La4Ga2Pb3Ge3 in C2 by DFT-r2SCAN -> density of states within about 0.4 eV of the Fermi level 0.455 states/eV per atom
Ba2CaZn in No. 35 by HISS+SOC -> density of states within about 0.4 eV of the Fermi level 0.985 states/eV per atom
NbW2Mo9 in No. 71, (010) biaxial strain, ε = -1.5% by DFT-r2SCAN -> density of states within about 0.4 eV of the Fermi level 0.529 states/eV per atom, energy relative to the unstrained cell 10.73 meV/atom, mean in-plane stress, positive in tension -7.370 GPa
MgTi2O4 in No. 227 by GFN1-xTB (tight binding) -> density of states within about 0.4 eV of the Fermi level 1.102 states/eV per atom
ordered Ta5Mo0.5W0.5 in No. 12, (001) biaxial strain, ε = +0.75% by TM -> density of states within about 0.4 eV of the Fermi level 1.144 states/eV per atom
Sc2MoAlGa2 in No. 12 by r2SCAN-L -> density of states within about 0.4 eV of the Fermi level 0.683 states/eV per atom, energy of mixing from Sc2MoAl3 and Sc2MoGa3 in the R-3m structure -5.977 meV/atom
Cu3NiAl8 in Pm-3m by DFT (LDA) (remark: doubtful) -> density of states within about 0.4 eV of the Fermi level 0.279 states/eV per atom
Nb2GaB in No. 8 by DFT-PBEsol -> density of states within about 0.4 eV of the Fermi level 0.379 states/eV per atom, highest zone-centre vibration of the computed cell 691.8 cm⁻¹
SrNbO3 in I4/mcm by DFT-HSE06 -> density of states within about 0.4 eV of the Fermi level 0.214 states/eV per atom
ordered Zr2Sn0.5Ge0.5 in No. 74 by DFT-HSE06 -> density of states within about 0.4 eV of the Fermi level 0.613 states/eV per atom, energy of mixing from Zr2Ge and Zr2Sn in the P4/nmm structure 27.06 meV/atom
CaCdCu4O6 in Pmm2 by OFR2 -> density of states within about 0.4 eV of the Fermi level 0.287 states/eV per atom
TaMoNb4W6 in No. 139 by DFT-PBEsol -> density of states within about 0.4 eV of the Fermi level 0.573 states/eV per atom, shear modulus (Hill average) 104.2 GPa, Young's modulus (Hill average) 276.0 GPa, highest zone-centre vibration of the computed cell 258.4 cm⁻¹, energy of mixing from TaNb2W3 and MoNb2W3 in the P4/mmm structure -0.825 meV/atom, Poisson's ratio (Hill average) 0.324
CaSb2 in P21/m by DFT-r2SCAN -> density of states within about 0.4 eV of the Fermi level 0.267 states/eV per atom, highest zone-centre vibration of the computed cell 191.6 cm⁻¹
CoPt3Al4 in R3 by DFT-r2SCAN -> density of states within about 0.4 eV of the Fermi level 0.512 states/eV per atom, highest zone-centre vibration of the computed cell 372.1 cm⁻¹, energy of mixing from PtAl and CoAl in the P213 structure 31.54 meV/atom
ZrTi2CuGa2 in No. 139 by DFT-HSE06 -> density of states within about 0.4 eV of the Fermi level 0.606 states/eV per atom
Zr2MnB4 in No. 71 by r2SCAN+rVV10 -> density of states within about 0.4 eV of the Fermi level 0.432 states/eV per atom, spin polarisation near the Fermi level 14.82 %, largest spin moment on one atom 3.302 μB, energy of mixing from Zr3B4 and Mn3B4 in the Immm structure 209.1 meV/atom
Pd9InSb2 in No. 164 by SOGGA11 -> density of states within about 0.4 eV of the Fermi level 0.412 states/eV per atom
Ag2B in No. 225 by HISS -> density of states within about 0.4 eV of the Fermi level 0.318 states/eV per atom
ZrPt6Si4 in No. 187 by DFT-r2SCAN (remark: doubtful: the average over energy may be far from the value at the Fermi level itself, and can even change the other way) -> density of states within about 0.4 eV of the Fermi level 0.319 states/eV per atom
PtSSe in P3m1 by rVV10 -> density of states within about 0.4 eV of the Fermi level 0.223 states/eV per atom
CuRuCo4Ni4 in No. 10 by DFT (LDA) -> density of states within about 0.4 eV of the Fermi level 1.308 states/eV per atom, spin polarisation near the Fermi level -38.61 %, largest spin moment on one atom 1.592 μB
HfTiNiW3 in No. 160 by DFT-HSE06 -> density of states within about 0.4 eV of the Fermi level 0.773 states/eV per atom, shear modulus (Hill average) 71.56 GPa, Young's modulus (Hill average) 193.6 GPa, highest zone-centre vibration of the computed cell 307.0 cm⁻¹, energy of mixing from HfTiNi4 and HfTiW4 in the F-43m structure 175.0 meV/atom, Poisson's ratio (Hill average) 0.353
VPd in P2/m by DFT-r2SCAN (remark: doubtful: the cells may differ in a second way, such as a distortion that only some of them made, so their differences needn't come from the stated change) -> density of states within about 0.4 eV of the Fermi level 0.944 states/eV per atom, highest zone-centre vibration of the computed cell 256.8 cm⁻¹
ordered YSe0.5S0.5 in No. 160 by r2SCAN+rVV10 -> density of states within about 0.4 eV of the Fermi level 0.224 states/eV per atom